Computed values

compound & space group & system & functional & remark & result \\
\hline
o-hafnium oxide & Pca2$_1$, orthorhombic & complex of substitutional La on the Hf site and substitutional Ta on the Hf site, charge -3, spin 1/2, about C1 symmetry, nucleus: O with 2 Hf at 2.03 to 2.09 Å and 1 Ta at 2.09 Å, 2.09 Å from the atom with the most spin & DD-PBE0 on HSE06 geometries & the electron may be partly the host's own & isotropic ¹⁷O hyperfine coupling a -0.64 MHz; axial ¹⁷O hyperfine coupling b (A∥ = a + 2b) -3.94 MHz; quadrupole coupling eQVzz/h of ¹⁷O 2.44 MHz; net spin on the atom (in its Voronoi cell) 0.038 electrons \\
rhombohedral lanthanum aluminate & - & interstitial Cl & r2SCAN with HSE06 band edges & a lower state may be missing; not converged with the cell's size; the guest may have taken a host atom's site & zero phonon line (hole capture at charge -1) 2.85 eV; relaxation energy (hole capture at charge -1) 1.72 eV; classical barrier to nonradiative capture (hole capture at charge -1) 0.18 eV \\
amorphous CaMgSi2O6 & - & reaction Mg-O + NH3 → Mg-NH2 + H-O of one molecule with one Mg-O bond, at one 1.96 Å bond picked as typical, with the attacked Mg bonded to 4 O, and the leaving O to 1 Si, 1 Mg and 1 Ca at angles of 104° and 127° to the bond & r2SCAN on r2SCAN+rVV10 geometries & not checked against measurements; a learned potential made the glass; other bonds change too; the search is unsure in glasses with a metal & energy of the molecule beside the bond before it reacts (relative to the free gas and the empty glass) 0.28 eV \\
O$_3$ adsorbed on Cu(100) with 0.5 ML Cl in fourfold hollow sites, c(2×2) & - & 0.99 intact molecules per nm² & r2SCAN+rVV10 & at best metastable, as a reacted form is lower in r2SCAN+rVV10; a bond of the surface opens & deformation energy of the surface 1.83 eV; deformation energy of the adsorbate 0.92 eV; interaction energy of the deformed adsorbate and surface -3.43 eV; nonlocal dispersion term of the adsorption energy -0.34 eV; zero-point energy change on adsorption 0.04 eV; highest harmonic wavenumber of the adsorbate 853 cm-1 \\
uncovered β-Ga$_2$O$_3$ (010) surface & - & ordered monolayer of the thiol C12H26S (R-SH → RS* + H*, R = dodecyl, H* on a surface anion), Γ = 1.46 molecules nm⁻², 1/cell & rev-vdW-DF2 & this kind of calculation missed its lab check; such tilts were far too large & tilt of the tails from the surface normal 80 degrees \\
the reactant complex of the gas-phase ligand exchange Cu(hfac)(cod) + BH3 → CuH(cod) + BH2OC(CF3)(CHC(CF3)(O)) & - & singlet; cod: 1,5-cyclooctadiene, hfac: hexafluoroacetylacetonate & r2SCAN-D4//ωB97X-D3(BJ) & not checked against measurements & enthalpy at 298 K relative to the separated reactants -56.4 kJ/mol \\
TiSi2 & Fddd & free-standing 1.24 nm thick (111) film, with a the shortest axis and c the longest, 20 atomic layers, both faces Si-terminated and cut 0.28 Å above the next Si layer, with 4.4 Cl atoms/nm² adsorbed in an ordered layer on the top face, 300 K, current along [10-1] & r2SCAN & not checked against measurements & ballistic conductance per width 5.89 G₀/nm; ballistic conductance per cross-sectional area 0.368 ×10¹⁵ S/m²; ratio to the bulk's ballistic conductance per area 0.632; ratio to the bulk's conductivity (at the same constant relaxation time) 0.310 \\
oxygen vacancy with added NH near the interface of orthorhombic Hf$_{0.5}$Zr$_{0.5}$O$_2$(100) on amorphous Al$_2$O$_3$ & - & d$_{int}$ = 0.0 Å (in a-Al$_2$O$_3$, from interface #1) & HSE06 & one site in one model; not checked against measurements & binding energy (positive if bound) relative to a free NH radical (charge 0 before and after) 6.51 eV; binding energy (positive if bound) relative to a free NH radical (Fermi level at the CBM of orthorhombic Hf0.5Zr0.5O2) 6.24 eV \\
amorphous In-Ga mixed oxide with a molar In-to-Ga ratio of 2:1 & - & O atom (bonded to 3 In and 1 Ga at 1.90 to 2.32 Å), non-defective cell, melt-quench realization 7 & r2SCAN & such values missed their lab check; a learned potential made the glass & quadrupole coupling C_Q of ¹⁷O -2.78 MHz; field-gradient asymmetry η 0.84 \\
α-Al2O3 & R-3c & C on O's site next to Zn on Al's site, charge 0, spin 1/2, about C1 symmetry, nucleus: Al with 5 O at 1.80 to 2.03 Å and 1 C at 2.00 Å, 2.0 Å from the atom with the most spin & r2SCAN on HSE06 geometries & this charge is never the stable one; the sign means little, as η is near 1 & quadrupole coupling eQVzz/h of ²⁷Al 6.26 MHz \\
surface reaction WOCl$_4$_ad → WCl$_4$_ad + O_ad on Si-terminated WSi$_2$(112) (tetragonal phase) in the presence of 18.5 coadsorbed W per nm² & - & lateral cell area: 1.24 nm² & rev-vdW-DF2 & this method missed its lab check on clean surfaces' barriers; an adsorbed state may be short-lived; it may split as it lands; the barrier may be far too high, as the path may not begin at the reactant's lowest pose; the saddle has no imaginary mode on a rigid slab; the layer is metastable; further bonds break past the saddle & activation barrier from the adsorbed reactant 0.78 eV \\
rocksalt-structured GaN with 4.17% of its cation sites taken by Be and 4.17% by Ti & - & zero external stress, random alloy modelled by one Ga$_{44}$Be$_2$Ti$_2$N$_{48}$ SQS & r2SCAN & not checked against measurements & lattice constant a 4.219 Å \\
CHOH adsorbate on the Mo(321) slab with a pre-existing adlayer of 2.4 Cp rings/nm² & - & lateral cell area: 1.67 nm² & r2SCAN+rVV10//rev-vdW-DF2 & the same calculation in rev-vdW-DF2 missed its lab check on clean surfaces; the layer has a lower arrangement that the search missed; the clean surface's cell may differ in width & change in adsorption energy from the clean surface (positive if weaker) -0.07 eV \\
one Sc atom on free-standing monolayer InSe with one Se vacancy in the upper face & - & - & rev-vdW-DF2 on r2SCAN+rVV10 geometries & not checked against measurements & barrier to pass through the sheet from where it lands (from above) 0.78 eV; barrier to pass through the sheet from where it lands (from below) 0.86 eV \\
gold (100) surface, bare before adsorption, with 11.9 × 10¹⁴ H atoms/cm² adsorbed & - & A = 1.34 nm² per surface cell & RPBE//r2SCAN+rVV10 & r2SCAN+rVV10 missed its lab check on level shifts & work function 5.02 eV; change in work function from the unmodified surface 0.17 eV \\
the reaction Rh(EtCp)(chd)* + H* → Rh(chd)* + EtCpH* on Rh(100) & - & EtCpH: 1-ethylcyclopentadiene, chd: 1,3-cyclohexadiene & RPBE//rev-vdW-DF2 & this method puts whole depositions too far uphill & reaction energy (each species adsorbed separately) -1.21 eV \\